Relaxed structures from a DFT study of Ni on Ga's site at the Ga core of the perfect 60° dislocation in GaP (F-43m)

They can include metastable forms and reference structures, such as a clean host or a free molecule. Learned potentials proposed many of the starting structures, and made any amorphous part.

The defect in the dipole's cell (Ga287NiP288, charge +1), relaxed in r2SCAN:
576
Lattice="18.2202 -18.9769 -0.8794 21.7806 18.9769 0.4988 0 0 15.4207" pbc="T T T"
P 23.908 -0.405 -0.209
Ga 26.075 0.443 -0.197
P 22.133 -3.558 -0.003
Ga 17.627 -2.763 -0.02
Ga 24.353 -2.748 0.007
P 20.073 -6.716 0.141
Ga 22.293 -5.927 0.122
P 15.471 -3.6 0.064
P 19.84 -16.213 0.195
Ga 22.133 -15.413 0.192
P 22.294 -13.041 0.219
Ga 24.568 -12.282 0.236
Ga 17.867 -12.243 0.247
P 17.908 -9.882 0.245
P 24.618 -9.886 0.212
Ga 20.126 -9.084 0.202
P 26.872 -6.663 0.184
Ga 15.64 -5.948 0.199
Ga 29.121 -5.792 0.247
P 29.132 -3.346 0.162
P 10.663 -0.664 0.239
Ga 15.501 -15.405 0.255
P 15.648 -13.048 0.307
Ga 26.872 -9.084 0.251
Ga 13.528 -9.116 0.358
P 13.472 -6.788 0.357
Ga 11.184 -2.932 0.378
P 11.33 -9.893 0.483
Ga 31.514 -2.687 0.465
Ga 9.106 -6.133 0.589
P 38.851 -0.421 0.644
P 6.883 -6.785 0.695
P 9.092 -3.844 0.711
P 32.006 -0.319 0.741
Ga 34.495 0.483 0.707
Ga 4.972 -2.752 0.845
P 35.04 2.791 0.82
Ni 29.533 0.648 0.931
Ga 30.888 3.829 0.941
Ga 33.119 6.772 0.923
P 5.505 -0.431 1.036
Ga 7.852 0.302 1.047
Ga 1.145 0.421 1.015
P 30.892 6.121 1.018
P 8.484 2.628 1.109
P 28.852 2.781 1.091
Ga 28.669 9.878 1.125
Ga 10.912 3.319 1.234
P 10.881 5.771 1.212
Ga 26.518 6.787 1.206
P 13.133 9.076 1.231
P 26.469 9.116 1.221
P 24.352 5.938 1.304
Ga 13.129 6.652 1.282
P 19.877 9.076 1.33
Ga 15.387 9.872 1.303
Ga 22.093 9.878 1.307
P 22.144 12.242 1.337
P 15.443 12.267 1.309
Ga 24.36 13.058 1.298
P 15.632 2.728 1.411
Ga 17.851 3.541 1.439
Ga 24.503 3.585 1.356
P 17.701 5.912 1.359
Ga 19.921 6.708 1.355
Ga 17.714 13.031 1.353
P 17.894 15.404 1.416
P 24.526 15.416 1.379
Ga 20.182 16.208 1.424
P 13.869 -0.505 1.499
P 22.344 2.747 1.452
P 27.564 -0.203 1.646
Ga 16.027 0.373 1.591
P 20.557 -0.417 1.679
Ga 22.738 0.399 1.669
P 18.766 -3.566 1.929
Ga 20.959 -2.765 1.895
P 25.606 -3.475 1.968
Ga 14.35 -2.804 1.973
Ga 27.857 -2.57 2.008
Ga 18.779 -15.404 2.13
Ga 21.193 -12.241 2.146
P 21.247 -9.867 2.132
Ga 23.49 -9.08 2.129
P 16.749 -6.734 2.128
P 23.462 -6.693 2.064
Ga 18.943 -5.926 2.06
Ga 25.703 -5.872 2.088
P 16.526 -16.231 2.167
P 18.95 -13.039 2.167
Ga 14.598 -12.23 2.249
P 27.996 -9.924 2.197
Ga 16.813 -9.087 2.177
P 30.26 -6.631 2.208
P 14.616 -9.892 2.273
Ga 12.373 -6.032 2.3
Ga 32.543 -5.887 2.348
P 12.256 -3.712 2.284
Ga 10.226 -9.16 2.433
P 32.672 -3.49 2.396
P 10.201 -6.855 2.49
Ga 35.019 -2.76 2.463
Ga 5.841 -5.971 2.645
P 35.495 -0.414 2.597
Ga 37.816 0.409 2.577
P 5.924 -3.633 2.749
Ga 8.136 -2.973 2.677
Ga 31.266 0.812 2.69
Ga 34.095 3.666 2.776
P 34.17 5.989 2.839
P 2.185 -0.403 2.933
P 31.868 3.041 2.88
P 8.75 -0.706 2.999
Ga 4.481 0.412 2.961
P 5.002 2.748 2.997
Ga 7.357 3.473 3.03
Ga 27.738 3.635 2.997
P 7.463 5.869 3.05
Ga 29.798 6.83 2.973
P 29.773 9.139 3.03
P 27.639 5.981 3.081
Ga 9.749 6.622 3.119
Ga 12.008 9.914 3.139
P 12.177 2.616 3.2
P 14.308 5.884 3.232
Ga 23.242 6.727 3.233
P 16.52 9.077 3.238
P 23.19 9.084 3.225
Ga 25.384 9.901 3.159
P 25.412 12.245 3.21
Ga 12.634 0.255 3.321
P 25.617 2.785 3.28
Ga 14.418 3.496 3.299
P 21.048 5.918 3.286
Ga 16.548 6.694 3.273
Ga 18.76 9.864 3.257
P 18.82 12.237 3.276
Ga 21.061 13.037 3.273
P 21.247 15.402 3.339
Ga 23.496 16.233 3.32
P 19.018 2.748 3.388
Ga 21.211 3.556 3.359
Ga 26.168 0.471 3.467
P 17.207 -0.422 3.564
P 23.976 -0.394 3.593
Ga 19.389 0.394 3.563
P 22.139 -3.552 3.849
Ga 17.626 -2.762 3.834
Ga 24.36 -2.742 3.848
P 15.471 -3.599 3.919
P 19.843 -16.213 4.048
Ga 22.134 -15.412 4.046
P 20.076 -6.714 3.995
P 26.88 -6.653 4.04
Ga 22.296 -5.923 3.975
P 29.155 -3.311 4.016
Ga 15.498 -15.411 4.107
P 22.296 -13.039 4.073
Ga 24.57 -12.279 4.089
Ga 17.866 -12.244 4.101
P 17.909 -9.882 4.1
P 24.622 -9.882 4.066
Ga 20.127 -9.082 4.056
Ga 26.876 -9.077 4.104
Ga 15.64 -5.947 4.054
Ga 29.13 -5.767 4.103
P 10.663 -0.665 4.094
P 15.648 -13.053 4.161
Ga 13.528 -9.113 4.215
P 13.473 -6.786 4.212
Ga 11.183 -2.933 4.233
P 11.331 -9.886 4.342
Ga 31.56 -2.639 4.316
Ga 9.104 -6.134 4.444
P 6.882 -6.787 4.549
P 38.858 -0.421 4.489
Ga 34.482 0.45 4.528
P 9.091 -3.845 4.566
P 32.107 -0.283 4.554
Ga 4.971 -2.752 4.7
P 35.049 2.766 4.673
Ga 33.119 6.781 4.79
P 5.503 -0.431 4.891
Ga 7.851 0.302 4.902
Ga 1.149 0.421 4.864
Ga 30.89 3.84 4.864
P 30.894 6.129 4.89
P 8.484 2.629 4.964
P 28.758 2.987 4.987
Ga 26.524 6.765 5.019
Ga 28.668 9.875 4.978
Ga 10.912 3.32 5.089
P 10.881 5.772 5.067
Ga 13.129 6.654 5.137
P 13.133 9.078 5.087
P 26.472 9.1 5.059
Ga 24.498 3.581 5.199
P 17.702 5.913 5.213
P 24.354 5.934 5.152
Ga 19.922 6.708 5.209
P 19.877 9.076 5.185
Ga 15.387 9.874 5.156
Ga 22.094 9.878 5.16
P 22.143 12.242 5.192
P 15.444 12.27 5.16
Ga 17.715 13.034 5.205
Ga 24.36 13.058 5.153
P 24.524 15.417 5.234
P 15.634 2.728 5.266
P 22.342 2.746 5.296
Ga 17.852 3.542 5.292
P 17.894 15.407 5.262
Ga 20.183 16.209 5.274
P 13.87 -0.504 5.354
Ga 16.027 0.373 5.445
P 20.572 -0.416 5.515
P 27.189 -0.352 5.542
Ga 22.761 0.401 5.476
Ga 20.96 -2.765 5.746
P 18.767 -3.565 5.782
P 25.583 -3.515 5.824
Ga 14.35 -2.803 5.828
P 23.451 -6.707 5.919
Ga 18.943 -5.926 5.914
Ga 25.689 -5.897 5.944
Ga 27.84 -2.661 5.881
Ga 29.062 0.879 5.896
P 16.531 -16.233 6.019
Ga 18.779 -15.406 5.983
P 18.95 -13.041 6.021
Ga 21.192 -12.245 6.001
P 21.244 -9.873 5.987
Ga 16.813 -9.087 6.032
Ga 23.485 -9.089 5.984
P 16.75 -6.734 5.982
Ga 14.6 -12.233 6.104
P 14.617 -9.894 6.127
P 27.997 -9.921 6.051
P 30.264 -6.623 6.062
P 12.256 -3.709 6.14
Ga 12.374 -6.029 6.155
Ga 32.548 -5.882 6.201
P 32.693 -3.487 6.244
Ga 10.227 -9.153 6.291
P 10.202 -6.849 6.346
Ga 35.037 -2.754 6.317
P 35.525 -0.413 6.427
Ga 37.825 0.405 6.421
Ga 5.84 -5.972 6.5
Ga 8.135 -2.973 6.532
P 5.924 -3.633 6.604
Ga 31.341 0.709 6.6
Ga 34.101 3.655 6.624
P 31.904 2.974 6.738
P 34.177 5.981 6.693
P 2.181 -0.401 6.789
Ga 4.478 0.412 6.816
Ga 29.8 6.848 6.839
P 8.75 -0.706 6.855
P 5.002 2.749 6.851
Ga 7.357 3.474 6.885
Ga 27.653 3.766 6.918
P 7.463 5.87 6.904
P 29.773 9.154 6.889
P 27.611 6.073 6.96
Ga 9.749 6.624 6.974
Ga 12.009 9.919 6.994
Ga 25.388 9.89 7.005
P 12.178 2.616 7.055
P 25.582 2.793 7.149
P 14.31 5.885 7.087
P 21.051 5.916 7.139
Ga 16.549 6.695 7.128
Ga 23.245 6.726 7.085
P 16.52 9.079 7.093
P 23.191 9.083 7.078
Ga 18.761 9.866 7.112
P 18.818 12.24 7.131
P 25.414 12.237 7.061
Ga 21.06 13.039 7.128
Ga 12.634 0.255 7.177
P 19.019 2.747 7.241
Ga 14.421 3.497 7.154
Ga 21.211 3.553 7.212
P 21.244 15.405 7.194
Ga 23.494 16.234 7.175
P 17.214 -0.422 7.414
Ga 19.399 0.394 7.408
Ga 25.991 0.465 7.415
P 23.86 -0.421 7.473
P 22.126 -3.566 7.705
Ga 17.627 -2.763 7.688
Ga 24.345 -2.763 7.706
Ga 22.289 -5.934 7.83
P 15.472 -3.599 7.773
P 19.844 -16.213 7.903
Ga 22.134 -15.413 7.901
P 22.295 -13.041 7.928
Ga 24.57 -12.281 7.945
P 24.621 -9.884 7.921
Ga 20.124 -9.087 7.912
P 20.069 -6.72 7.851
P 26.88 -6.656 7.896
Ga 15.64 -5.947 7.909
P 29.167 -3.305 7.882
P 10.663 -0.663 7.95
Ga 15.503 -15.414 7.961
P 15.652 -13.056 8.016
Ga 17.867 -12.247 7.956
P 17.907 -9.885 7.955
Ga 26.877 -9.079 7.96
Ga 29.133 -5.768 7.961
Ga 13.528 -9.115 8.069
P 13.473 -6.787 8.067
Ga 11.183 -2.93 8.088
P 11.331 -9.889 8.195
Ga 31.61 -2.645 8.179
Ga 9.105 -6.13 8.3
P 38.853 -0.418 8.348
P 6.881 -6.781 8.406
P 9.092 -3.842 8.421
P 32.262 -0.328 8.438
Ga 34.553 0.424 8.388
P 35.064 2.758 8.524
Ga 4.97 -2.751 8.555
Ga 33.12 6.776 8.639
P 5.5 -0.43 8.746
Ga 1.144 0.42 8.722
Ga 30.9 3.821 8.689
P 30.896 6.116 8.739
Ga 7.849 0.303 8.757
P 8.483 2.629 8.819
P 28.742 3.02 8.834
Ga 28.666 9.882 8.838
Ga 10.912 3.32 8.944
P 10.881 5.772 8.922
Ga 26.504 6.799 8.91
P 13.134 9.079 8.941
P 26.465 9.124 8.928
P 24.345 5.941 9.016
Ga 13.13 6.654 8.991
P 19.878 9.076 9.04
Ga 15.388 9.876 9.011
Ga 22.096 9.878 9.015
P 22.143 12.243 9.047
P 15.444 12.273 9.016
Ga 24.361 13.055 9.006
P 15.637 2.728 9.121
Ga 17.857 3.541 9.148
Ga 24.478 3.591 9.073
P 17.705 5.912 9.068
Ga 19.925 6.707 9.064
Ga 17.715 13.036 9.062
P 17.897 15.409 9.123
P 24.523 15.415 9.088
Ga 20.184 16.212 9.132
P 13.874 -0.503 9.208
P 22.328 2.746 9.161
Ga 16.034 0.373 9.299
P 20.539 -0.423 9.384
P 27.162 -0.347 9.397
Ga 22.711 0.4 9.366
P 18.761 -3.57 9.639
Ga 20.953 -2.771 9.603
Ga 29.065 0.873 9.628
P 25.574 -3.519 9.68
Ga 14.351 -2.803 9.683
Ga 27.826 -2.66 9.729
Ga 18.783 -15.406 9.839
P 21.243 -9.874 9.842
Ga 23.484 -9.093 9.839
P 16.747 -6.737 9.837
P 23.448 -6.711 9.774
Ga 18.94 -5.93 9.77
Ga 25.685 -5.903 9.798
P 16.537 -16.233 9.875
P 18.951 -13.042 9.877
Ga 21.192 -12.246 9.856
P 27.996 -9.924 9.907
Ga 16.811 -9.09 9.887
P 30.263 -6.627 9.918
Ga 14.599 -12.236 9.955
P 14.616 -9.897 9.982
Ga 12.374 -6.029 10.01
P 12.257 -3.709 9.994
Ga 10.228 -9.154 10.143
Ga 32.549 -5.891 10.063
P 32.697 -3.499 10.121
P 10.203 -6.85 10.201
Ga 35.04 -2.757 10.183
P 35.541 -0.418 10.317
Ga 37.833 0.404 10.296
Ga 5.839 -5.968 10.356
Ga 8.136 -2.971 10.387
Ga 31.331 0.695 10.373
P 5.923 -3.63 10.459
Ga 34.098 3.648 10.464
P 34.177 5.975 10.543
P 2.176 -0.401 10.648
P 31.9 2.96 10.577
P 8.751 -0.705 10.709
Ga 4.475 0.412 10.673
P 5 2.748 10.708
Ga 7.356 3.472 10.741
Ga 29.803 6.84 10.688
P 29.774 9.148 10.742
Ga 27.657 3.75 10.799
P 7.462 5.869 10.76
P 27.614 6.064 10.824
Ga 9.749 6.621 10.829
Ga 12.008 9.915 10.848
P 12.178 2.616 10.91
P 14.31 5.884 10.941
P 16.521 9.079 10.947
P 23.189 9.085 10.938
Ga 25.382 9.902 10.874
P 25.412 12.246 10.921
Ga 12.636 0.255 11.03
P 25.579 2.797 11.012
Ga 14.421 3.496 11.009
P 21.048 5.917 10.999
Ga 16.55 6.695 10.982
Ga 23.241 6.728 10.951
Ga 18.761 9.867 10.968
P 18.818 12.242 10.988
Ga 21.06 13.04 10.984
Ga 23.493 16.233 11.031
P 19.019 2.747 11.103
Ga 21.211 3.555 11.081
P 21.243 15.407 11.053
P 17.209 -0.423 11.277
P 23.864 -0.418 11.335
Ga 19.391 0.394 11.28
Ga 25.998 0.475 11.289
Ga 17.626 -2.763 11.546
P 15.471 -3.6 11.63
P 22.124 -3.566 11.561
Ga 24.341 -2.761 11.565
P 20.068 -6.721 11.706
Ga 22.287 -5.934 11.686
P 29.15 -3.316 11.731
P 19.841 -16.213 11.762
Ga 15.504 -15.414 11.811
Ga 22.132 -15.414 11.759
P 22.294 -13.042 11.784
Ga 24.569 -12.283 11.801
Ga 17.866 -12.247 11.81
P 17.907 -9.885 11.81
P 24.619 -9.886 11.777
Ga 20.123 -9.088 11.767
Ga 26.874 -9.084 11.816
P 26.875 -6.661 11.751
Ga 15.64 -5.948 11.764
Ga 29.126 -5.777 11.815
P 10.664 -0.662 11.804
P 15.651 -13.055 11.87
Ga 13.528 -9.115 11.922
P 13.472 -6.787 11.922
Ga 11.184 -2.93 11.943
P 11.331 -9.89 12.048
Ga 31.574 -2.656 12.037
Ga 9.106 -6.131 12.154
P 38.85 -0.419 12.222
Ga 34.505 0.434 12.246
P 6.882 -6.781 12.259
P 9.092 -3.842 12.276
P 32.17 -0.316 12.28
Ga 4.971 -2.751 12.411
P 35.063 2.759 12.37
Ga 30.904 3.812 12.527
Ga 33.119 6.775 12.487
P 5.502 -0.43 12.601
Ga 7.85 0.302 12.612
Ga 1.144 0.42 12.586
P 30.898 6.109 12.59
P 8.483 2.628 12.674
P 28.76 2.992 12.703
Ga 28.667 9.883 12.689
Ga 10.912 3.319 12.799
P 10.881 5.771 12.777
Ga 13.13 6.651 12.846
Ga 26.509 6.79 12.772
P 13.134 9.075 12.795
P 26.467 9.119 12.786
P 17.702 5.913 12.924
P 24.349 5.938 12.876
Ga 19.921 6.708 12.922
P 19.876 9.077 12.896
Ga 15.388 9.872 12.868
Ga 22.093 9.88 12.872
P 22.143 12.244 12.902
P 15.445 12.267 12.876
Ga 17.714 13.035 12.922
Ga 24.359 13.059 12.865
P 24.524 15.418 12.945
P 15.634 2.728 12.977
P 22.342 2.748 13.025
Ga 17.852 3.542 13.006
Ga 24.501 3.586 12.954
P 17.893 15.409 12.991
Ga 20.181 16.211 12.994
P 13.87 -0.504 13.065
P 20.557 -0.417 13.248
Ga 16.028 0.373 13.158
Ga 22.738 0.404 13.24
P 27.153 -0.352 13.26
P 18.764 -3.566 13.495
P 25.571 -3.519 13.536
Ga 14.351 -2.803 13.538
Ga 20.957 -2.766 13.463
P 23.447 -6.711 13.63
Ga 18.942 -5.927 13.626
Ga 27.822 -2.664 13.584
P 16.522 -16.231 13.735
Ga 18.776 -15.406 13.697
P 18.947 -13.042 13.733
Ga 21.19 -12.246 13.712
P 21.241 -9.875 13.697
Ga 16.814 -9.087 13.742
Ga 23.483 -9.093 13.694
P 16.749 -6.734 13.693
Ga 25.683 -5.902 13.653
Ga 28.978 0.916 13.724
Ga 14.604 -12.229 13.809
P 14.618 -9.891 13.837
P 27.995 -9.925 13.763
P 30.261 -6.635 13.771
P 12.257 -3.71 13.849
Ga 12.375 -6.029 13.865
Ga 32.543 -5.893 13.918
Ga 10.23 -9.155 13.998
P 32.676 -3.497 13.977
Ga 35.018 -2.757 14.044
P 10.204 -6.85 14.056
Ga 5.84 -5.971 14.211
Ga 8.136 -2.973 14.242
P 35.479 -0.408 14.184
Ga 37.806 0.409 14.158
Ga 31.359 0.747 14.231
P 5.925 -3.632 14.314
Ga 34.12 3.667 14.306
P 31.926 2.992 14.424
P 34.18 5.988 14.395
P 2.184 -0.402 14.504
Ga 4.48 0.412 14.529
Ga 29.804 6.848 14.535
P 8.751 -0.706 14.565
P 5.001 2.748 14.563
Ga 7.357 3.473 14.596
P 7.462 5.869 14.616
P 29.776 9.154 14.594
Ga 27.723 3.742 14.699
P 27.625 6.057 14.684
Ga 9.749 6.621 14.685
Ga 12.008 9.91 14.702
Ga 25.384 9.899 14.729
P 12.177 2.615 14.765
P 14.308 5.884 14.797
Ga 16.548 6.693 14.839
Ga 23.242 6.73 14.806
P 16.52 9.077 14.804
P 23.189 9.086 14.792
Ga 18.76 9.865 14.824
P 18.819 12.238 14.844
P 25.413 12.243 14.776
Ga 21.06 13.038 14.84
Ga 12.634 0.255 14.887
P 25.627 2.78 14.873
Ga 14.418 3.496 14.865
Ga 21.21 3.554 14.936
P 21.049 5.917 14.854
P 21.246 15.403 14.908
Ga 23.495 16.233 14.888
P 19.018 2.748 14.957
P 17.209 -0.422 15.132
Ga 19.392 0.395 15.134
